Simulation summary

With optB88-vdW//r²SCAN+rVV10, we obtain for the reaction Mo(cht)(CO)3 → Mo(cht)(CO)2* + CO (Mo(cht)(CO)3 = tricarbonyl(cycloheptatriene)molybdenum) at a full inhibitor layer of acetylacetone (enol) (bound by Hacac + NH2* → C5H7O2* + NH3; 3.4 per nm²), less one molecule per cell, on amorphous Si3N4 with 4.3 NH2 and 4.3 NH per nm² (1.16 nm² cell) (remark: not checked against measurements; its edge-sharing tetrahedra may be unusually reactive; one patch of a glass that a learned potential made; the separated products may be too high; the slab has a lower form) a reaction energy (from the separated reactants to the separated products) of 1.61 eV.
Calculations on the reaction Si-Si + H2O → Si-OH + H-Si of one molecule with one Si-Si bond in a-SiO_x with x = 1.75 (simulation cell: Si₄₀O₇₀) (at one 2.32 Å bond picked for a low transition state and as typical, with the attacked Si bonded to 3 O and 1 Si, and the leaving Si to 3 O and 1 Si at angles of 103°, 111° and 119° to the bond) with PBE0-D3(BJ) on r²SCAN+rVV10 geometries (remark: the same calculation in r2SCAN+rVV10 missed its lab check on reaction energies; the glass is a bond-switching model; other bonds change too) yield a reaction energy (from the free gas and the empty glass, negative if favourable) of -0.27 eV.
With optB88-vdW//rev-vdW-DF2, we obtain for the reaction PH* → H* + P* on Rh(111) (remark: not checked against measurements) a reaction energy (each species adsorbed separately) of -0.56 eV.
With r²SCAN+rVV10//rev-vdW-DF2, we obtain for the reaction MoCp(CO)2(NO)* → MoCp(CO)2* + NO* on Mo(110) (remark: this method puts whole depositions too far uphill) a reaction energy (each species adsorbed separately) of -0.49 eV.
With r²SCAN+rVV10, we obtain for the reaction Ru(tmm)(CO)3 → C7H5O3Ru* + H* (by C-H scission; Ru(tmm)(CO)3 = tricarbonyl(trimethylenemethane)ruthenium) at a full inhibitor layer of pivalic acid (bound by tBuCOOH → C5H9O2* + ½ H2; 3.8 per nm²), less one molecule per cell, on clean (0001) surface of ruthenium (1.57 nm² supercell) (remark: not checked against measurements; the inhibitors move aside, over an unknown barrier) a reaction energy (from the separated reactants to the adsorbed products) of -1.03 eV.
Calculations on the reaction Mg-O + H2O → Mg-OH + H-O of one molecule with one Mg-O bond in vitreous CaMgSi₂O₆ (lowest obtained in a survey of bonds of the same type) with r²SCAN+rVV10 (remark: this method missed its lab check on reaction energies; a learned potential made the glass; the search is unsure in glasses with a metal; the attacked bond doesn't fully break; includes a lasting rearrangement of the glass) yield a reaction energy (from the free gas and the empty glass, negative if favourable) of -1.21 eV.
With r²SCAN+rVV10, we obtain for the reaction Al-O + CH3OH → Al-OCH3 + H-O of one molecule with one Al-O bond in vitreous Al₂O₃ (at one representative 1.81 Å Al–O bond, attacked Al coordinated by 4 O, leaving O by 4 Al at 105°, 106° and 109° to that bond) (remark: this method missed its lab check on reaction energies; a learned potential made the glass; other bonds change too; the search is unsure in glasses with a metal; includes a lasting rearrangement of the glass) a reaction energy (from the free gas and the empty glass, negative if favourable) of 4.13 eV.
Calculations on the reaction Ti(N(CH3)2)(Cp)* → Ti(Cp)* + N(CH3)2* on Al-terminated Al3Ti(110) with RPBE//rev-vdW-DF2 (remark: this method puts whole depositions too far uphill) yield a reaction energy (each species adsorbed separately) of -0.35 eV.
With rev-vdW-DF2, we obtain for the reaction Ni(NO)* → Ni* + NO* on Ni-terminated δ-Ni2Si(100) (axes b < a < c) (remark: this method puts whole depositions too far uphill) a reaction energy (each species adsorbed separately) of 0.09 eV.
Calculations on the reaction Si-Si + HF → Si-F + H-Si of one molecule with one Si-Si bond in Si-rich a-SiN:H with 13 at.% H (Si₅₂N₅₆H₁₆ model) (at one 2.44 Å bond picked for a low product, with the attacked Si bonded to 3 N and 1 Si, and the leaving Si to 3 N and 1 Si at angles of 90°, 114° and 119° to the bond) with PBE0-D3(BJ) on r²SCAN+rVV10 geometries (remark: the same calculation in r2SCAN+rVV10 missed its lab check on reaction energies; the glass is a bond-switching model) yield a reaction energy (from the free gas and the empty glass, negative if favourable) of -1.59 eV.
With rev-vdW-DF2//r²SCAN+rVV10, we obtain for the reaction [C4H12NSi]* + MoCp2H2 → H* + [C4H12NSi]MoH(C5H5)2* (MoCp2H2 = bis(cyclopentadienyl)dihydridomolybdenum) at a full inhibitor layer of bis(dimethylamino)dimethylsilane (bound by SiMe2(NMe2)2 → SiC4H12N* + C2H6N*; 1.3 per nm²) on bare W(110) (1.48 nm² cell) (remark: not checked against measurements; other bonds change too) a reaction energy (from the separated reactants to the adsorbed products) of 0.14 eV.
Calculations on the reaction TiF2* → TiF* + F* on Si/Ti-terminated C54-TiSi2(131) (axes a < b < c) with optB88-vdW//rev-vdW-DF2 (remark: this method puts whole depositions too far uphill) yield a reaction energy (each species adsorbed separately) of 0.93 eV.